First-principles data

HSE06 hybrid DFT predicts that ZrIr7 (Fm-3m, cubic) (uniaxially strained by +2% along [110]) has a theoretical band gap of 0.00 eV.
DFT (PBEsol) gives Ta2Mn3Al (Cmmm) (-2.4% biaxial strain in the (001) plane) a lattice constant a of 4.090 Å, a lattice constant b of 12.33 Å, a lattice constant c of 3.093 Å, a density of 11.79 g/cm³, a mean distance to the nearest neighbour of 2.539 Å and a shortest distance from Al to its first shell of neighbours of 2.564 Å.